AsIO₄ (C2/c, No. 15) was studied in r2SCAN+D4, where its theoretical smallest direct gap equals 2.70 eV.

sodium bismuthate (Cmcm, No. 63) was studied in r2SCAN, where its theoretical smallest direct gap equals 1.07 eV.

Within HSE06, Ag₂Ca₃NaP₃ (Amm2, No. 38) is found to have a theoretical smallest direct gap of 1.02 eV.

Within HSE06, GaYO₃ (R3c, No. 161) is found to have a theoretical smallest direct gap of 5.76 eV.